HISS + transition-state theory with a kT/h prefactor gives a regular Si-O bond near the interface of amorphous Y2O3 on amorphous SiO2 (0.7 Å into the amorphous SiO2 from interface 1, total charge 0, reaction: Si-O + H2 → Si-H + H-O) (remark: one path at one site in one model; may include a change elsewhere in the stack; not checked against measurements) a log10 of the forward rate constant (s⁻¹) from the ZPE-corrected barrier at 125 °C of -5.9, a log10 of the forward rate constant (s⁻¹) from the ZPE-corrected barrier at 400 °C of 2.0, a log10 of the backward rate constant in s⁻¹, including ZPE correction, at 125 °C of -5.9 and a log10 of the backward rate constant in s⁻¹, including ZPE correction, at 400 °C of 2.0.

HSE06 + transition-state theory with a kT/h prefactor gives the oxygen vacancy near the interface of a HfO2/SiO2 bilayer on (001)-oriented Si0.5Ge0.5 strained to the lattice parameter of Si (0.7 Å into the amorphous SiO2 from interface 1, the upper (001) face of Si0.5Ge0.5 against SiO2, total charge 0, reaction: Si-Si + H2O → Si-OH + H-Si) (remark: one path at one site in one model; not checked against measurements) a log10 of the forward rate constant (s⁻¹) from the ZPE-corrected barrier at 125 °C of 4.3, a log10 of the forward rate constant (s⁻¹) from the ZPE-corrected barrier at 400 °C of 8.0, a log10 of the backward rate constant in s⁻¹, including ZPE correction, at 125 °C of -12.8 and a log10 of the backward rate constant in s⁻¹, including ZPE correction, at 400 °C of -2.0.

RPBE + transition-state theory with a kT/h prefactor predicts that a Ge dangling bond (backed by two Ge and one Si) near the interface of SiO2 on relaxed Si0.25Ge0.75(001) (0.5 Å into the Si0.25Ge0.75 from interface 2, total charge 0, reaction: Ge• + NH3 → Ge-NH2 + H) (remark: one path at one site in one model; the bonds that change differ from those named; the released atom ends up bonded, not free; the reactants have a lower arrangement; not checked against measurements) has a log10 of the forward rate constant (s⁻¹) from the ZPE-corrected barrier at 125 °C of 3.5 and a log10 of the forward rate constant (s⁻¹) from the ZPE-corrected barrier at 400 °C of 7.6.

r²SCAN+rVV10 + transition-state theory with a kT/h prefactor predicts that a regular Zr-O bond in the interfacial region of orthorhombic Hf0.5Zr0.5O2(100) on amorphous SiO2 (0.6 Å into the orthorhombic Hf0.5Zr0.5O2 from interface 1, total charge 0, reaction: Zr-O + H2O → Zr-OH + H-O) (remark: one path at one site in one model; a route with other bond changes is lower; not checked against measurements) has a log10 of the forward rate constant (s⁻¹) from the ZPE-corrected barrier at 125 °C of 10.8, a log10 of the forward rate constant (s⁻¹) from the ZPE-corrected barrier at 400 °C of 11.9, a log10 of the backward rate constant in s⁻¹, including ZPE correction, at 125 °C of 5.9 and a log10 of the backward rate constant in s⁻¹, including ZPE correction, at 400 °C of 9.0.

RPBE + transition-state theory with a kT/h prefactor gives an O vacancy near the interface of SiO2 on Si(001) (0.0 Å into the Si from interface 1, total charge 0, reaction: Si-Si + NH3 → Si-NH2 + H-Si) (remark: one path at one site in one model; the bonds that change differ from those named; may include a change elsewhere in the stack; more than one step, with one saddle converged; not checked against measurements) a log10 of the forward rate constant (s⁻¹) from the ZPE-corrected barrier at 125 °C of -10.7, a log10 of the forward rate constant (s⁻¹) from the ZPE-corrected barrier at 400 °C of -0.8, a log10 of the backward rate constant in s⁻¹, including ZPE correction, at 125 °C of -2.7 and a log10 of the backward rate constant in s⁻¹, including ZPE correction, at 400 °C of 3.9.

HSE06 + transition-state theory with a kT/h prefactor predicts that a Si dangling bond (backed by three Si) near the interface of Al2O3 on Si(001) (0.5 Å into the Si from interface 2, the lower (001) face of Si against Al2O3, total charge 0, reaction: Si-H + H2O → Si-OH + H2) (remark: one path at one site in one model; the reactants have a lower arrangement; not checked against measurements) has a log10 of the forward rate constant (s⁻¹) from the ZPE-corrected barrier at 125 °C of -8.7 and a log10 of the forward rate constant (s⁻¹) from the ZPE-corrected barrier at 400 °C of 0.4.

HISS + transition-state theory with a kT/h prefactor gives a regular Al-O bond near the interface of amorphous Al2O3 on β-Ga2O3(-201) (1.1 Å into the amorphous Al2O3 from interface 2, total charge 0, reaction: Al-O + H2 → Al-H + H-O) (remark: one path at one site in one model; not checked against measurements) a log10 of the forward rate constant (s⁻¹) from the ZPE-corrected barrier at 125 °C of -2.0 and a log10 of the forward rate constant (s⁻¹) from the ZPE-corrected barrier at 400 °C of 4.3.

RPBE + transition-state theory with a kT/h prefactor predicts that an O vacancy near the interface of HfO2/SiO2 on Si(001) (model 2) (2.6 Å into the amorphous SiO2 from interface 1, the upper (001) face of Si against SiO2, total charge 0, reaction: Si-Si + H2O → Si-OH + H-Si) (remark: one path at one site in one model; may include a change elsewhere in the stack; not checked against measurements) has a log10 of the forward rate constant (s⁻¹) from the ZPE-corrected barrier at 125 °C of 0.8, a log10 of the forward rate constant (s⁻¹) from the ZPE-corrected barrier at 400 °C of 6.0, a log10 of the backward rate constant in s⁻¹, including ZPE correction, at 125 °C of -29.5 and a log10 of the backward rate constant in s⁻¹, including ZPE correction, at 400 °C of -12.0.

r²SCAN+rVV10 + transition-state theory with a kT/h prefactor predicts that a threefold-coordinated Ga atom with one dangling bond and three N neighbours, near the interface between SiO2 and the polar faces of GaN (0.7 Å into the GaN from interface 1, the Ga face, (0001), of GaN against SiO2, total charge 0, reaction: Ga• + H2S → Ga-SH + H) (remark: one path at one site in one model; a route with other bond changes is lower; the released atom ends up bonded, not free; more than one step, with one saddle converged; not checked against measurements) has a log10 of the forward rate constant (s⁻¹) from the ZPE-corrected barrier at 125 °C of -5.7, a log10 of the forward rate constant (s⁻¹) from the ZPE-corrected barrier at 400 °C of 2.2, a log10 of the backward rate constant in s⁻¹, including ZPE correction, at 125 °C of 4.0 and a log10 of the backward rate constant in s⁻¹, including ZPE correction, at 400 °C of 7.8.

HSE06+D3(BJ) + transition-state theory with a kT/h prefactor gives an O vacancy near the interface of amorphous HfO2 on single-layer MoS2 (2.1 Å into the amorphous HfO2 from interface 1, total charge +2, reaction: H in the O vacancy + H on a nearby anion → the vacancy + H2) (remark: one path at one site in one model; not checked against measurements) a log10 of the forward rate constant (s⁻¹) from the ZPE-corrected barrier at 125 °C of 6.0, a log10 of the forward rate constant (s⁻¹) from the ZPE-corrected barrier at 400 °C of 9.1, a log10 of the backward rate constant in s⁻¹, including ZPE correction, at 125 °C of 10.3 and a log10 of the backward rate constant in s⁻¹, including ZPE correction, at 400 °C of 11.6.

HISS + transition-state theory with a kT/h prefactor gives a regular Al-O bond near the interface of amorphous Al2O3 on monolayer WSe2 (1.8 Å into the amorphous Al2O3 from interface 1, total charge 0, reaction: among the atoms of Al-O + H2, a step that breaks Al-O and H-H and forms Al-H, Al-O and O-H) (remark: one path at one site in one model; a more direct path may be much lower; an end point may not be fully relaxed; not checked against measurements) a log10 of the forward rate constant (s⁻¹) from the ZPE-corrected barrier at 125 °C of -4.5 and a log10 of the forward rate constant (s⁻¹) from the ZPE-corrected barrier at 400 °C of 2.8.

HSE06 + transition-state theory with a kT/h prefactor gives the near-interface arsenic dangling bond (backed by two gallium atoms and one aluminum atom) in a stack of Al2O3 on arsenic-terminated GaAs(001) (1.0 Å into the GaAs from interface 2, the lower As-terminated (001) face of GaAs against Al2O3, total charge -1, reaction: As-H + H in a bond of the channel → bare As + H2) (remark: one path at one site in one model; a route with other bond changes is lower; the bonds that change differ from those named; not checked against measurements) a log10 of the forward rate constant (s⁻¹) from the ZPE-corrected barrier at 125 °C of 0.6, a log10 of the forward rate constant (s⁻¹) from the ZPE-corrected barrier at 400 °C of 5.9, a log10 of the backward rate constant in s⁻¹, including ZPE correction, at 125 °C of 0.1 and a log10 of the backward rate constant in s⁻¹, including ZPE correction, at 400 °C of 5.6.

r²SCAN+rVV10 + transition-state theory with a kT/h prefactor predicts that Ge dangling bond with two Ge and one O back bonds near the Ge(001)/GeO2 interface (0.9 Å into the Ge from interface 1, total charge 0, reaction: among the atoms of Ge-H + HCl, a step that breaks Ge-H and O-H and forms Ge-Cl and H-H) (remark: one path at one site in one model; a more direct path may be much lower; not checked against measurements) has a log10 of the forward rate constant (s⁻¹) from the ZPE-corrected barrier at 125 °C of -0.2 and a log10 of the forward rate constant (s⁻¹) from the ZPE-corrected barrier at 400 °C of 5.4.

r²SCAN + transition-state theory with a kT/h prefactor gives a Si dangling bond (backed by three Si, a centre of the Pb family) near the interface of SiO2 on strained Si0.75Ge0.25(110), lattice-matched in-plane to Si (0.9 Å into the Si0.75Ge0.25 from interface 1, total charge 0, reaction: Si-H + H2O → Si-OH + H2) (remark: one path at one site in one model; not checked against measurements) a log10 of the forward rate constant (s⁻¹) from the ZPE-corrected barrier at 125 °C of -4.5, a log10 of the forward rate constant (s⁻¹) from the ZPE-corrected barrier at 400 °C of 2.9, a log10 of the backward rate constant in s⁻¹, including ZPE correction, at 125 °C of -11.3 and a log10 of the backward rate constant in s⁻¹, including ZPE correction, at 400 °C of -1.2.

HSE06 + transition-state theory with a kT/h prefactor gives a Si dangling bond back-bonded to two C and one O near the SiO2/3C-SiC(001) interface (0.8 Å into the 3C-SiC from interface 1, total charge +1, reaction: Si-H + H in a bond of the channel → bare Si + H2) (remark: one path at one site in one model; the bonds that change differ from those named; an end point may not be fully relaxed; more than one step, with one saddle converged; this method missed its lab check) a log10 of the forward rate constant (s⁻¹) from the ZPE-corrected barrier at 125 °C of -4.3, a log10 of the forward rate constant (s⁻¹) from the ZPE-corrected barrier at 400 °C of 2.9, a log10 of the backward rate constant in s⁻¹, including ZPE correction, at 125 °C of -4.2 and a log10 of the backward rate constant in s⁻¹, including ZPE correction, at 400 °C of 3.0.

HISS + transition-state theory with a kT/h prefactor predicts that V_O near the a-La2O3/a-HfO2 interface (5.4 Å into the amorphous HfO2 from interface 1, total charge +1, reaction: H in the O vacancy → the vacancy + H on a nearby anion) (remark: one path at one site in one model; a higher saddle may be missing; not checked against measurements) has a log10 of the forward rate constant (s⁻¹) from the ZPE-corrected barrier at 125 °C of -32.4, a log10 of the forward rate constant (s⁻¹) from the ZPE-corrected barrier at 400 °C of -13.7, a log10 of the backward rate constant in s⁻¹, including ZPE correction, at 125 °C of 3.6 and a log10 of the backward rate constant in s⁻¹, including ZPE correction, at 400 °C of 7.6.

HISS + transition-state theory with a kT/h prefactor predicts that a C dangling bond (backed by three Si) near the interface of Al2O3 on 4H-SiC(0001) (0.9 Å into the 4H-SiC from interface 2, the C face, (000-1), of 4H-SiC against Al2O3, total charge 0, reaction: C-H → bare C + H in a nearby bond) (remark: one path at one site in one model; may include a change elsewhere in the stack; the same calculation in HSE06 missed its lab check) has a log10 of the forward rate constant (s⁻¹) from the ZPE-corrected barrier at 125 °C of -28.2, a log10 of the forward rate constant (s⁻¹) from the ZPE-corrected barrier at 400 °C of -11.2, a log10 of the backward rate constant in s⁻¹, including ZPE correction, at 125 °C of 3.0 and a log10 of the backward rate constant in s⁻¹, including ZPE correction, at 400 °C of 7.3.

r²SCAN + transition-state theory with a kT/h prefactor predicts that a single oxygen vacancy near the interface between (100)-oriented orthorhombic HfO2 and the amorphous SiO2 beneath it (5.8 Å into the orthorhombic HfO2 from interface 1, total charge +1, reaction: H in the O vacancy → the vacancy + H on a nearby anion) (remark: one path at one site in one model; not checked against measurements) has a log10 of the forward rate constant (s⁻¹) from the ZPE-corrected barrier at 125 °C of -24.8 and a log10 of the forward rate constant (s⁻¹) from the ZPE-corrected barrier at 400 °C of -9.2.

RPBE + transition-state theory with a kT/h prefactor gives an O vacancy near the interface of SiO2 on relaxed Si0.5Ge0.5(001) (0.1 Å into the Si0.5Ge0.5 from interface 1, total charge 0, reaction: Si-Si + H2 → Si-H + H-Si) (remark: one path at one site in one model; the reactants have a lower arrangement; not checked against measurements) a log10 of the forward rate constant (s⁻¹) from the ZPE-corrected barrier at 125 °C of -4.6 and a log10 of the forward rate constant (s⁻¹) from the ZPE-corrected barrier at 400 °C of 2.8.

r²SCAN + transition-state theory with a kT/h prefactor gives a near-interface N dangling bond with mixed back bonds (two Ga, one Al) for Si3N4 on polar-oriented Al0.25Ga0.75N (0.9 Å into the Al0.25Ga0.75N from interface 2, the N face, (000-1), of Al0.25Ga0.75N against Si3N4, total charge 0, reaction: N-H + H′2 → N-H′ + HH′) (remark: one path at one site in one model; not checked against measurements) a log10 of the forward rate constant (s⁻¹) from the ZPE-corrected barrier at 125 °C of -12.4, a log10 of the forward rate constant (s⁻¹) from the ZPE-corrected barrier at 400 °C of -1.8, a log10 of the backward rate constant in s⁻¹, including ZPE correction, at 125 °C of -12.3 and a log10 of the backward rate constant in s⁻¹, including ZPE correction, at 400 °C of -1.8.

r²SCAN + transition-state theory with a kT/h prefactor gives a regular Al-O bond near the interface of Al2O3 on As-terminated In0.5Ga0.5As(001) (1.0 Å into the amorphous Al2O3 from interface 1, the upper As-terminated (001) face of In0.5Ga0.5As against Al2O3, total charge 0, reaction: Al-O + NH3 → Al-NH2 + H-O) (remark: one path at one site in one model; the bonds that change differ from those named; an end point may not be fully relaxed; not checked against measurements) a log10 of the forward rate constant (s⁻¹) from the ZPE-corrected barrier at 125 °C of -21.2 and a log10 of the forward rate constant (s⁻¹) from the ZPE-corrected barrier at 400 °C of -7.0.

HSE06+D3(BJ) + transition-state theory with a kT/h prefactor gives an O vacancy near the interface of amorphous Al2O3 on monolayer MoS2 (2.6 Å into the amorphous Al2O3 from interface 2, total charge +1, reaction: H in the O vacancy → the vacancy + H on a nearby anion) (remark: one path at one site in one model; not checked against measurements) a log10 of the forward rate constant (s⁻¹) from the ZPE-corrected barrier at 125 °C of -11.4, a log10 of the forward rate constant (s⁻¹) from the ZPE-corrected barrier at 400 °C of -1.2, a log10 of the backward rate constant in s⁻¹, including ZPE correction, at 125 °C of 6.3 and a log10 of the backward rate constant in s⁻¹, including ZPE correction, at 400 °C of 9.2.

HSE06 + transition-state theory with a kT/h prefactor predicts that the oxygen vacancy near the interface of a HfO2/SiO2 bilayer on (001)-oriented Si0.75Ge0.25 strained to the lattice parameter of Si (1.2 Å into the amorphous SiO2 from interface 1, the upper (001) face of Si0.75Ge0.25 against SiO2, total charge 0, reaction: Si-Si + H2O → Si-OH + H-Si) (remark: one path at one site in one model; may include a change elsewhere in the stack; not checked against measurements) has a log10 of the forward rate constant (s⁻¹) from the ZPE-corrected barrier at 125 °C of 6.3, a log10 of the forward rate constant (s⁻¹) from the ZPE-corrected barrier at 400 °C of 9.2, a log10 of the backward rate constant in s⁻¹, including ZPE correction, at 125 °C of -21.0 and a log10 of the backward rate constant in s⁻¹, including ZPE correction, at 400 °C of -6.9.

HISS + transition-state theory with a kT/h prefactor gives an N dangling bond (backed by two Si) near the interface of Si3N4 on Si(001) (3.0 Å into the amorphous Si3N4 from interface 1, total charge 0, reaction: N-H + H′2 → N-H′ + HH′) (remark: one path at one site in one model; not checked against measurements) a log10 of the forward rate constant (s⁻¹) from the ZPE-corrected barrier at 125 °C of -14.7 and a log10 of the forward rate constant (s⁻¹) from the ZPE-corrected barrier at 400 °C of -3.2.

HISS + transition-state theory with a kT/h prefactor gives near-interface regular Si–O bond, a-Al2O3 on a-SiO2 (0.4 Å into the amorphous Al2O3 from interface 1, total charge 0, reaction: among the atoms of Si-O + a free H atom, a step that breaks Al-O, Al-O and Al-O and forms Al-O and O-H) (remark: one path at one site in one model; a more direct path may be much lower; not checked against measurements) a log10 of the forward rate constant (s⁻¹) from the ZPE-corrected barrier at 125 °C of -13.3, a log10 of the forward rate constant (s⁻¹) from the ZPE-corrected barrier at 400 °C of -2.4, a log10 of the backward rate constant in s⁻¹, including ZPE correction, at 125 °C of 3.8 and a log10 of the backward rate constant in s⁻¹, including ZPE correction, at 400 °C of 7.7.

HSE06 + transition-state theory with a kT/h prefactor gives oxygen vacancy near the HfO2/GaN(0001) interface (2.5 Å into the amorphous HfO2 from interface 1, the Ga face, (0001), of GaN against HfO2, total charge +1, reaction: H in the O vacancy → the vacancy + H on a nearby anion) (remark: one path at one site in one model; not checked against measurements) a log10 of the forward rate constant (s⁻¹) from the ZPE-corrected barrier at 125 °C of -16.2 and a log10 of the forward rate constant (s⁻¹) from the ZPE-corrected barrier at 400 °C of -4.1.

HISS + transition-state theory with a kT/h prefactor predicts that a missing O atom near the interface of noncrystalline SiO2 with the β-Ga2O3(-201) surface (2.9 Å into the β-Ga2O3 from interface 1, total charge +1, reaction: H in the O vacancy → the vacancy + H on a nearby anion) (remark: one path at one site in one model; not checked against measurements) has a log10 of the forward rate constant (s⁻¹) from the ZPE-corrected barrier at 125 °C of -15.5, a log10 of the forward rate constant (s⁻¹) from the ZPE-corrected barrier at 400 °C of -3.7, a log10 of the backward rate constant in s⁻¹, including ZPE correction, at 125 °C of -4.9 and a log10 of the backward rate constant in s⁻¹, including ZPE correction, at 400 °C of 2.6.

HSE06 + transition-state theory with a kT/h prefactor gives a regular zirconium–oxygen bond near the interface of monoclinic ZrO2(001) on amorphous SiO2 (0.3 Å into the monoclinic ZrO2 from interface 1, total charge 0, reaction: Zr-O + H2 → Zr-H + H-O) (remark: one path at one site in one model; not checked against measurements) a log10 of the forward rate constant (s⁻¹) from the ZPE-corrected barrier at 125 °C of -8.2, a log10 of the forward rate constant (s⁻¹) from the ZPE-corrected barrier at 400 °C of 0.7, a log10 of the backward rate constant in s⁻¹, including ZPE correction, at 125 °C of 7.1 and a log10 of the backward rate constant in s⁻¹, including ZPE correction, at 400 °C of 9.7.

r²SCAN + transition-state theory with a kT/h prefactor gives oxygen vacancy near the interface of germanium (001) with HfO2 (0.4 Å into the amorphous HfO2 from interface 1, the upper (001) face of Ge against HfO2, total charge 0, reaction: the O vacancy + H2 → 2 H on its cations) (remark: one path at one site in one model; the bonds that change differ from those named; not checked against measurements) a log10 of the forward rate constant (s⁻¹) from the ZPE-corrected barrier at 125 °C of -3.8, a log10 of the forward rate constant (s⁻¹) from the ZPE-corrected barrier at 400 °C of 3.3, a log10 of the backward rate constant in s⁻¹, including ZPE correction, at 125 °C of -9.5 and a log10 of the backward rate constant in s⁻¹, including ZPE correction, at 400 °C of -0.1.